Calculated properties

We ran DFT-PBE on ZnSiBi$_2$ (R3m, rhombohedral) and found that its formation enthalpy is 0.25 eV per atom.
When a (001)-oriented film of Fe (iron) (about 7 Å thick, with Co for the outermost Fe) is calculated with DFT-PBEsol, the net magnetic moment μ is 2.27 μB per atom.
When a neutral silicon monovacancy (site 1 of 2) in TaTi$_3$Si$_4$ (Pmmm, orthorhombic) (32-atom cell) is calculated with DFT-PBEsol, the DOS near E$_F$ (about ±0.4 eV) is 0.652 states/eV per atom.
When ordered LiTa$_{0.5}$Nb$_{0.5}$O$_3$ (R3, rhombohedral) is calculated with MACE-MPA-0 (machine-learned potential), the cell volume per atom is 11.7 Å³/atom.